With DFT-PBEsol, we obtain for In₄CuPd in No. 123 an elastic constant C11 of 121.3 GPa, an elastic constant C12 of 54.50 GPa, an elastic constant C13 of 58.84 GPa, an elastic constant C33 of 134.0 GPa and an elastic constant C44 of 32.47 GPa.
Calculations on the yttrium orthoaluminate(0 0 1) surface in No. 62 (5.2 Å slab) with hybrid DFT (HSE06) yield an electron affinity of 1.69 eV.
Calculations on Zn substituting for B in hexagonal BN (1 in 24) with r2SCAN+rVV10 yield a lattice constant a of 2.514 Å, a lattice constant c of 6.696 Å, a mean distance from the doped site to its 3 nearest neighbours of 1.868 Å and a change in volume per atom of 3.689 %.
With DFT-PBEsol, we obtain for Ru-site Cu (CuRu) in Co₃Ir₃Ru in No. 176 (substituted fraction x = 1/4) a lattice constant a of 6.904 Å, a lattice constant c of 4.195 Å, a mean distance from the doped site to its 12 nearest neighbours of 2.585 Å and a change in volume per atom of -0.376 %.